{"compound": "Sc2PdCu2", "space_group": "I4/mmm, no. 139", "method": "HSE06", "theoretical Eg [eV]": 0.0}
{"compound": "Ta4Cu3", "space_group": "P6/mmm, no. 191", "method": "HSE06", "theoretical Eg [eV]": 0.0}